Computed values

When the gas-phase fragmentation of SiHCl⁺ to H⁺ and neutral SiCl is calculated with ωB97M-V//ωB97X-D3(BJ) (remark: not checked against measurements), the dissociation energy at 0 K is 7.46 eV.
We ran HSE06 on r²SCAN+rVV10 geometries on a freestanding Hf$_{0.5}$Zr$_{0.5}$O$_{2}$ membrane with (011) faces and 8 cation layers, derived from the polar oIII polymorph (Pca2_1) (bulk P$_{s}$ along c, interleaved Hf and Zr atomic layers, nothing adsorbed, faces named from the direction of P$_{s}$ as cut) (remark: not checked against measurements; the film left that phase as it relaxed, and what it became depends on the search) and found that its surface excess energy per unit area relative to the parent crystal, averaged over both sides is 1.239 J m-2, its energy with respect to the bulk monoclinic (P21/c) phase is 428.8 meV per cation and its vacuum level difference between the polar faces (positive minus negative) is 0.00 eV.
When the gas-phase ion-pair formation e⁻ + PH(OH) → PH⁺ + OH⁻ + e⁻ is calculated with r²SCAN-D4//ωB97X-D3(BJ) (remark: not checked against measurements), the thermodynamic threshold (T = 0 K) is 12.50 eV.
When the reaction Ru(tmm)(CO)3 → C7H5O3Ru* + H* (by C-H scission; Ru(tmm)(CO)3 = tricarbonyl(trimethylenemethane)ruthenium) at a full inhibitor layer of trimethoxy(propyl)silane (bound by Si(nPr)(OMe)3 → SiC5H13O2* + CH2O* + ½ H2; 2.0 per nm²) on bare W(110) (1.48 nm² cell, gas at 10 Pa) is calculated with transition-state theory on optB88-vdW//r²SCAN+rVV10 (remark: not checked against measurements; an unconfirmed saddle; assumes that the H is carried off; the inhibitors move aside, over an unknown barrier; with estimated vibrations), the log10(net TOF / s⁻¹) at 150 °C, without competing reactions is -14.5, the log10(net TOF / s⁻¹) at 250 °C, without competing reactions is -12.4 and the log10(net TOF / s⁻¹) at 350 °C, without competing reactions is -10.9.
When the third transition state (TS3) on the pathway in which OH⁻ attacks GeH(SiH$_{3}$)F-SiH$_{3}$ (a cluster representing SiGe) in water and cleaves its Ge–Si bond (3 further explicit waters, etchant at 1 mol/L, associative path; at this point: H transfer) is calculated with B3LYP-D4/C-PCM, the distance between the central Ge and the leaving Si is 4.194 Å and the magnitude of the imaginary vibrational frequency is 1049 cm-1.
We ran detailed balance with unit sticking on rev-vdW-DF2 on Al(CH3CH(CH3)O)(N(CH3)2)2 adsorbed on Al-terminated Al3Ti(110) (remark: this method missed its lab check on binding energies) and found that its log10 of the rate constant for desorption in s⁻¹ at 200 °C is -9.7, its log10 of the rate constant for desorption in s⁻¹ at 300 °C is -4.3 and its log10 of the rate constant for desorption in s⁻¹ at 400 °C is -0.5.
We ran rev-vdW-DF2 on TiCp adsorbed on N/Ti-terminated TiN(100) and found that its Bader charge on the adsorbate (net) is 0.44 e, its work function change upon adsorption at one adsorbate per 1.07 nm² is 0.37 eV and its top harmonic vibrational frequency of the adsorbed species is 3149 cm-1.
When the aqueous oxidation of the Ge-Ge bond of Ge(GeH3)(OH)2-GeH3 (a cluster model of germanium) by peracetic acid (3 further explicit waters, etchant at 1 mol/L, multistep oxidation) is calculated with PBE0-D3(BJ)/SMD//B3LYP-D4 (remark: this method missed its lab check; the change with temperature is unreliable; ωB97M-V's barriers for Ge and SiGe are far above those from measured etch rates), the lg(k/s⁻¹) per bond from Eyring theory at 80 °C and c(etchant) = 1 mol/L is -3.1.
We ran HISS on an O vacancy near the SiO$_{2}$/Si$_{0.75}$Ge$_{0.25}$(001) interface, with Si$_{0.75}$Ge$_{0.25}$ strained to Si (depth 3.0 Å in a-SiO$_{2}$ from interface 2, 2-fold Si-coordinated site, E$_{F}$ = E$_{V}$(Si$_{0.75}$Ge$_{0.25}$), O$_{2}$ molecule as reference) (remark: one site in one model; not checked against measurements) and found that its formation energy of the defect with charge q = 0 is 6.62 eV.
When the gas-phase oxidative addition RhCl(PF3) + H2O → RhH(OH)Cl(PF3) is calculated with PW6B95-D3(BJ)//ωB97X-D3(BJ) (remark: the same calculation in ωB97M-V missed its lab check on transition metals' reaction enthalpies; a species has a lower, rearranged form), the H(products) − H(reactants) at 298 K is -20.9 kJ mol⁻¹.
We ran HSE06 on a Hf atom (bonded to 6 O at 1.97 to 2.30 Å; 2.1 Å from the defect's centre; 4.0 Å into the orthorhombic Hf0.5Zr0.5O2 from the interface) at an O vacancy (charge 0; 5.7 Å into the orthorhombic Hf0.5Zr0.5O2 from the interface) in a stack of orthorhombic Hf0.5Zr0.5O2(100) on amorphous SiO2 (remark: one small model of the interface; the alloy is an ordered stand-in) and found that its IAO-derived net atomic charge q(Hf) in the ground state is 1.32 e.
When LaGeI [No. 164] (relaxed using the r2SCAN functional) is calculated with HSE06 (remark: without dispersion, so weakly bound layers or chains may lie too far apart), the resistivity–mean free path product for transport along a, constant-λ approximation is 23.9 ×10⁻¹⁶ Ω m², the c-axis ρ₀λ figure of merit in the constant-mean-free-path approximation is 2280 ×10⁻¹⁶ Ω m² and the ρλ product (constant mean free path, from the direction-averaged conductivity) is 35.6 ×10⁻¹⁶ Ω m².
We ran PBE0-D3(BJ) on gaseous AsMe2(SiH3) and found that its As-C bond length (central atom to ligand) is 1.974 Å, its As-Si bond length (central atom to ligand) is 2.357 Å, its IAO charge on the central As is 0.29 e and its Bader partial charge on the As centre is 0.18 e.
When a Zn atom (bonded to 4 O; 3.65 Å from the defect) at an O vacancy holding one H (charge +1; as H on metal; the missing O was bonded to 1 Ga and 2 Zn; nearest metals Zn at 1.9 Å, Zn at 2.1 Å, Ga at 2.1 Å, Zn at 2.8 Å and In at 3.3 Å) in a-InGaZnO$_{4}$ is calculated with r²SCAN (remark: such values missed their lab check; a learned potential made the glass; includes a lasting rearrangement of the glass), the QCC C_Q for Zn-67 is -24.1 MHz and the electric-field-gradient (EFG) asymmetry η is 0.43.
We ran r²SCAN on the S–vacancy complex ($\mathrm{S_{O}}$–$\mathrm{v_{O}}$) in low quartz (silica) (net magnetization 0 μB (q = 0), 1 μB (q = -1)) (remark: the same atoms are lower as another defect) and found that its generalized coordinate change ΔQ, charge states 0/-1 is 4.34 amu^½ Å and its largest single-atom relaxation between charge states 0 and -1 is 0.44 Å.
We ran LAK on r²SCAN geometries on an O atom (bonded to 4 In; 3.40 Å from the defect) at interstitial H (charge +1; as a hydroxyl; nearest metals In at 2.7 Å, In at 2.7 Å, In at 2.7 Å, In at 2.8 Å and In at 2.9 Å) in a-In$_{2}$O$_{3}$ (remark: such values missed their lab check; a learned potential made the glass) and found that its oxygen-17 quadrupolar coupling C_Q is 1.93 MHz.
When an O atom (bonded to 1 In and 3 Zn; 3.66 Å from the defect) at an O vacancy holding one H (charge +1; as H on metal; the missing O was bonded to 1 Ga and 2 Zn; nearest metals Zn at 1.9 Å, Ga at 1.9 Å, Zn at 2.3 Å, Zn at 3.5 Å and In at 3.6 Å) in amorphous In-Ga-Zn oxide (In:Ga:Zn = 1:1:4) is calculated with LAK on r²SCAN geometries (remark: such values missed their lab check; a learned potential made the glass; the sign means little, as η is near 1), the oxygen-17 quadrupolar coupling C_Q is 2.25 MHz.
When EtCp(ads) + O(ads) → cyclo[C(CHCH$_{3}$)CHCHCHCH](ads) + OH(ads) on Ir(211) is calculated with optB88-vdW//rev-vdW-DF2 (remark: not checked against measurements), the reaction energy for separately adsorbed reactants and products is -0.19 eV.
We ran LAK + Boltzmann transport with a constant mean free path on sudburyite (palladium antimonide) (relaxed using the r2SCAN functional) (remark: the same calculation in r2SCAN missed its lab check) and found that its ordinary Hall coefficient for B ∥ a and ω$_{cτ}$ ≪ 1 at 295 K (R$_{H}$ < 0 for electrons) is -0.197 ×10⁻¹⁰ m³/C, its low-field ordinary R$_{H}$ (295 K, H ∥ c) is -2.11 ×10⁻¹⁰ m³/C and its orientationally averaged weak-field ordinary Hall coefficient at 295 K is -0.836 ×10⁻¹⁰ m³/C.
We ran r²SCAN on the C interstitial ($\mathrm{C_{i}}$) in cubic zinc selenide and found that its shortest C–Se bond length, q = +1 is 1.76 Å and its shortest C–Se bond length, q = -1 is 1.90 Å.
We ran r²SCAN on an O atom (bonded to 2 In and 2 Zn; 3.10 Å from the defect) (the higher in coupling of 2 such) at an O vacancy (charge 0; the missing O was bonded to 3 In and 1 Zn; nearest metals Zn at 1.6 Å, In at 2.0 Å, In at 2.2 Å, In at 2.4 Å and In at 3.6 Å) in a-InGaZnO (In:Ga:Zn = 5:1:3) (remark: such values missed their lab check; a learned potential made the glass; it may ionize in a larger cell; the sign means little, as η is near 1) and found that its oxygen-17 quadrupolar coupling C_Q is 2.21 MHz and its electric-field-gradient (EFG) asymmetry η is 0.90.
When the reaction RuH(PF2)2(PF3)* → RuH(PF2)(PF3)* + PF2* on Ru(0001) is calculated with harmonic transition-state theory on optB88-vdW//rev-vdW-DF2 (remark: the same calculation in rev-vdW-DF2 missed its lab check on barriers; an earlier saddle may be higher), the log10 k$_{fwd}$ (s⁻¹) at 200 °C is 6.8, the log10 k$_{fwd}$ (s⁻¹) at 300 °C is 7.7, the log10 k$_{fwd}$ (s⁻¹) at 400 °C is 8.4 and the log10 k$_{b}$ (s⁻¹ per site, unit coverages) at 300 °C is 9.6.
We ran B2GP-PLYP-D3(BJ)//ωB97X-D3(BJ) on gaseous W(CO)4(CNMe) (name: tetracarbonyl(methyl isocyanide)tungsten) (remark: not checked against measurements) and found that its vertical ionisation energy (VIE) is 7.59 eV, its adiabatic IP is 7.51 eV, its VEA is 1.33 eV, its adiabatic electron affinity is 1.67 eV and its vertical photodetachment energy of the anion is 2.08 eV.
We ran ωB97M-V//ωB97X-D3(BJ) on the gas-phase dissociation SiF3(NHtBu)⁻ → SiF3⁻ + NHtBu (remark: not checked against measurements; the ion is at best metastable; a dipole-bound anion wouldn't show in this basis) and found that its dissociation energy at 0 K is 1.54 eV.